Simulation summary

compound & space group & case & method & remark & result \\
\hline
Ru (ruthenium metal) & P6$_3$/mmc & ordered substitutional alloy with Cu occupying 1/16 of the Ru sites, charge-neutral Ru$_{15}$Cu cell with P$\bar{6}$m2 symmetry, under [0001] uniaxial tensile stress, remaining stresses zero & r2SCAN & run without spin, though a magnetic state lies lower at the highest stress & volume change (at 12.5% tensile strain) 7.1 %; volume change (at 15% tensile strain) 8.5 %; volume change (at 17.5% tensile strain) 10.0 % \\
Ge (germanium) & P6$_3$/mmc & hexagonal-diamond structure, in tension along [10-10], other stresses relaxed & r2SCAN & - & volume change (at 1% tensile strain) 0.7 %; volume change (at 2.5% tensile strain) 1.7 %; volume change (at 5% tensile strain) 3.5 %; volume change (at 7.5% tensile strain) 5.3 %; volume change (at 10% tensile strain) 7.0 %; volume change (at 12.5% tensile strain) 8.7 % \\
AlN (aluminum nitride) & F$\bar{4}$3m & stretched along [100], otherwise unconstrained & r2SCAN & - & volume change (at 15% tensile strain) 6.8 %; volume change (at 17.5% tensile strain) 8.4 %; volume change (at 20% tensile strain) 10.2 % \\
PdSi (palladium monosilicide) & Pnma & MnP structure with b < a < c, sheared on the (001) plane in the [010] direction, remaining stresses relaxed to zero & r2SCAN & the structure may change to another form before the highest stress; past the first instability in r2SCAN & volume change (at 31.5% shear strain) 1.4 % \\
Cu (copper) & Fm$\bar{3}$m & ordered substitutional alloy with Al occupying 1/16 of the Cu sites, neutral Im-3m Cu$_{15}$Al cell, [110] uniaxial tensile loading, all other stresses relaxed to zero & r2SCAN & - & volume change (at 8.1% tensile strain) 1.4 %; volume change (at 8.8% tensile strain) 1.4 %; volume change (at 10% tensile strain) 1.2 % \\
NbN & Fm-3m & in uniaxial strain normal to (110), lateral lattice held & r2SCAN & in r2SCAN the structure is unstable, or nearly so, even before it's strained & volume change (at 18% tensile strain) 18.0 %; volume change (at 21% tensile strain) 21.0 %; volume change (at 24% tensile strain) 24.0 %; volume change (at 27% tensile strain) 27.0 %; volume change (at 30% tensile strain) 30.0 %; volume change (at 33% tensile strain) 33.0 % \\
HfS$_2$ (hafnium disulphide) & P$\bar{3}$m1 & 1T, shear along [2$\bar{1}$$\bar{1}$0] on (0001), with the other stress components fully relaxed & r2SCAN+rVV10 & the indices depend on the axes' setting, which may be turned 180° about c from the usual one & volume change (at 9.5% shear strain) 1.4 %; volume change (at 10.5% shear strain) 1.7 %; volume change (at 14% shear strain) 2.4 % \\
NiAl (nickel monoaluminide) & Pm$\bar{3}$m & stretched along [221], otherwise unconstrained & r2SCAN & past the first instability in r2SCAN & volume change (at 25% tensile strain) 12.9 % \\
Pd$_2$Si (palladium silicide) & P$\bar{6}$2m & Fe$_2$P-type, (01$\bar{1}$0)[0001] shear, other stress components relaxed & r2SCAN & past the first instability in r2SCAN & volume change (at 18.4% shear strain) 3.2 %; volume change (at 19.2% shear strain) 4.2 %; volume change (at 21% shear strain) 5.4 % \\
Ni$_2$Al$_3$ & P$\bar{3}$m1 & Ni2Al3-type (D5₁₃), relaxed shear on (10$\bar{1}$1) along [$\bar{1}$2$\bar{1}$0] & r2SCAN & the indices depend on the axes' setting, which may be turned 180° about c from the usual one & volume change (at 21% shear strain) 2.0 %; volume change (at 24.5% shear strain) 2.8 %; volume change (at 28% shear strain) 3.9 %; volume change (at 29.8% shear strain) 4.5 %; volume change (at 31.5% shear strain) 5.3 % \\
ZrN (zirconium mononitride) & Fm$\bar{3}$m & stretched along [221], otherwise unconstrained & r2SCAN & - & volume change (at 30% tensile strain) 17.1 %; volume change (at 32.5% tensile strain) 19.1 %; volume change (at 35% tensile strain) 21.2 %; volume change (at 37.5% tensile strain) 23.3 % \\
HfO$_2$ (hafnia) & Pca2$_1$ & polar orthorhombic, shortest axis b and longest a, shear system (110)[001], other five stress components relaxed & r2SCAN & - & volume change (at 1.4% shear strain) 0.0 %; volume change (at 3.5% shear strain) 0.1 %; volume change (at 5.2% shear strain) 0.2 %; volume change (at 6.1% shear strain) 0.3 %; volume change (at 7% shear strain) 0.4 %; volume change (at 8.8% shear strain) 0.9 % \\
MgAl$_2$O$_4$ (magnesium aluminum oxide) & Fd$\bar{3}$m & spinel, [110] tension, all other stress components relaxed & r2SCAN & - & volume change (at 1% tensile strain) 0.5 %; volume change (at 2.5% tensile strain) 1.1 %; volume change (at 5% tensile strain) 2.1 %; volume change (at 7.5% tensile strain) 2.9 %; volume change (at 10% tensile strain) 3.3 %; volume change (at 12.5% tensile strain) 3.4 % \\
CoAl (cobalt aluminide) & Pm$\bar{3}$m & stretched along [211], otherwise unconstrained & r2SCAN & run without spin, though a magnetic state lies lower at the highest stress & volume change (at 1% tensile strain) 0.6 %; volume change (at 2.5% tensile strain) 1.5 %; volume change (at 5% tensile strain) 2.9 %; volume change (at 7.5% tensile strain) 4.2 %; volume change (at 10% tensile strain) 5.5 %; volume change (at 12.5% tensile strain) 6.8 % \\
AuSn & P6$_3$/mmc & NiAs-type, (10$\bar{1}$0)[$\bar{1}$2$\bar{1}$0] shear, other stress components relaxed & r2SCAN & - & volume change (at 1.4% shear strain) 0.0 %; volume change (at 3.5% shear strain) 0.0 %; volume change (at 7% shear strain) -0.1 %; volume change (at 10.5% shear strain) -0.2 %; volume change (at 14% shear strain) -0.3 %; volume change (at 17.5% shear strain) -0.3 % \\
GeTe (germanium monotelluride) & R3m & polar rhombohedral structure, in compression along [2-1-10], other stresses relaxed & r2SCAN & - & volume change (at 12% compressive strain) 0.7 % \\
SiC (silicon carbide) & P6$_3$mc & wurtzite-type, sheared along [1$\bar{1}$00] on (0001) with the remaining stresses relaxed to zero & r2SCAN & - & volume change (at 21% shear strain) -0.6 %; volume change (at 24.5% shear strain) -0.8 %; volume change (at 28% shear strain) -1.2 %; volume change (at 31.5% shear strain) -1.7 %; volume change (at 33.2% shear strain) -2.0 %; volume change (at 35% shear strain) -2.4 % \\
TiAl (titanium aluminide) & P4/mmm & L1_0 phase at a negative pressure of −2 GPa held constant, pulled along [001], all other stresses relaxed, stress and strain referred to the dilated cell & r2SCAN & past the first instability in r2SCAN & volume change (at 20% tensile strain) 10.1 %; volume change (at 22.5% tensile strain) 11.8 %; volume change (at 25% tensile strain) 13.7 %; volume change (at 27.5% tensile strain) 15.6 %; volume change (at 30% tensile strain) 17.5 %; volume change (at 32.5% tensile strain) 19.5 % \\
RuSi (ruthenium monosilicide) & Pm$\bar{3}$m & sheared along [001] on (110) with all other stress components relaxed to a constant 2 GPa hydrostatic tension, stress and strain in excess of their hydrostatic values & r2SCAN & past the first instability in r2SCAN & volume change (at 14% shear strain) 1.6 %; volume change (at 17.5% shear strain) 2.5 %; volume change (at 21% shear strain) 3.4 %; volume change (at 24.5% shear strain) 4.4 %; volume change (at 28% shear strain) 5.4 %; volume change (at 31.5% shear strain) 6.5 % \\
ZrO2 & P21/c & baddeleyite structure, axes a < b < c, β = 99°, in shear on (110) along [001], other stresses relaxed & r2SCAN & - & volume change (at 13.1% shear strain) -0.5 % \\
GaP (gallium(III) phosphide) & F$\bar{4}$3m & sheared along [11$\bar{2}$] on (111), cell otherwise free to relax & r2SCAN & - & volume change (at 1.4% shear strain) 0.0 %; volume change (at 3.5% shear strain) 0.0 %; volume change (at 7% shear strain) -0.1 %; volume change (at 10.5% shear strain) -0.2 %; volume change (at 14% shear strain) -0.3 %; volume change (at 17.5% shear strain) -0.6 % \\
VN (vanadium mononitride) & Fm$\bar{3}$m & sheared along [11$\bar{2}$] on (111), cell otherwise free to relax & r2SCAN & in r2SCAN the structure is unstable, or nearly so, even before it's strained & volume change (at 21% shear strain) 2.1 %; volume change (at 24.5% shear strain) 3.0 %; volume change (at 28% shear strain) 4.2 %; volume change (at 31.5% shear strain) 5.5 %; volume change (at 35% shear strain) 7.2 %; volume change (at 38.5% shear strain) 9.0 % \\
LiF (lithium fluoride) & Fm$\bar{3}$m & sheared along [110] on (001), cell otherwise free to relax & r2SCAN & - & volume change (at 21% shear strain) 1.4 %; volume change (at 23.3% shear strain) 2.2 %; volume change (at 24.5% shear strain) 2.6 %; volume change (at 26.2% shear strain) 3.3 %; volume change (at 28% shear strain) 4.2 % \\
Si (silicon) & Fd$\bar{3}$m & ordered substitutional alloy with N occupying 1/16 of the Si sites, cell formula Si$_{15}$N, SG R3m, charge 0, shear plane (111), shear direction [11$\bar{2}$], other σ$_{ij}$ = 0 & r2SCAN & the cell distorts with no load, and only one orientation of that was followed & volume change (at 1.4% shear strain) 0.0 %; volume change (at 3.5% shear strain) 0.0 %; volume change (at 7% shear strain) -0.1 %; volume change (at 10.5% shear strain) -0.2 %; volume change (at 12.2% shear strain) -0.3 %; volume change (at 14% shear strain) -0.5 % \\
BaZrO$_3$ (BZO) & Pm$\bar{3}$m & cubic perovskite phase, loaded in tension along [100] under uniaxial-stress conditions & r2SCAN & - & volume change (at 1% tensile strain) 0.6 %; volume change (at 2.5% tensile strain) 1.5 % \\
Ti$_2$N (dititanium nitride) & P4$_2$/mnm & anti-rutile-type structure, in tension along [001], other stresses relaxed & r2SCAN & - & volume change (at 1% tensile strain) 0.6 %; volume change (at 2.5% tensile strain) 1.5 %; volume change (at 5% tensile strain) 2.9 %; volume change (at 7.5% tensile strain) 4.3 %; volume change (at 10% tensile strain) 5.6 %; volume change (at 12.5% tensile strain) 6.8 % \\
AlAs (aluminum arsenide) & F$\bar{4}$3m & compression ∥ [100], all other σ$_{ij}$ = 0 & r2SCAN & - & volume change (at 24% compressive strain) -8.9 %; volume change (at 26% compressive strain) -9.9 %; volume change (at 28% compressive strain) -11.0 %; volume change (at 30% compressive strain) -12.1 % \\
Sn & I41/amd & white-tin-type structure, in shear on (010) along [001], other stresses relaxed & r2SCAN & - & volume change (at 1.4% shear strain) 0.0 %; volume change (at 3.5% shear strain) 0.1 %; volume change (at 5.2% shear strain) 0.1 %; volume change (at 6.1% shear strain) 0.2 %; volume change (at 7% shear strain) 0.2 %; volume change (at 7.4% shear strain) 0.3 % \\
Ti$_2$AlN & P6$_3$/mmc & MAX phase, relaxed shear along [2$\bar{1}$$\bar{1}$0] on (0001) & r2SCAN & - & volume change (at 15.4% shear strain) 1.6 %; volume change (at 17.5% shear strain) 2.0 %; volume change (at 21% shear strain) 2.5 % \\
CdSe & P63mc & wurtzite structure, in tension along [0001], other stresses relaxed & r2SCAN & - & volume change (at 15% tensile strain) 7.4 %; volume change (at 16.5% tensile strain) 8.8 %; volume change (at 17.5% tensile strain) 9.9 %; volume change (at 18.1% tensile strain) 10.8 %; volume change (at 18.8% tensile strain) 11.8 %; volume change (at 20% tensile strain) 13.9 % \\
TaAl$_3$ (tantalum trialuminide) & I4/mmm & D0₂₂, shear on (001) along [010] at 4 GPa confining pressure, other stresses relaxed, stress and strain zeroed at the hydrostatic state & r2SCAN & past the first instability in r2SCAN & volume change (at 24.5% shear strain) 4.5 %; volume change (at 28% shear strain) 5.6 %; volume change (at 30% shear strain) 6.2 %; volume change (at 31.5% shear strain) 6.7 %; volume change (at 32.4% shear strain) 6.8 %; volume change (at 33.2% shear strain) 6.9 % \\
CdTe (cadmium telluride) & F$\bar{4}$3m & under equibiaxial tensile strain in the (100) plane, relaxed along the normal & r2SCAN & - & volume change (at 0.8% biaxial strain) 0.5 %; volume change (at 2% biaxial strain) 1.2 %; volume change (at 4% biaxial strain) 2.1 %; volume change (at 6% biaxial strain) 2.7 %; volume change (at 8% biaxial strain) 2.9 %; volume change (at 10% biaxial strain) 2.7 % \\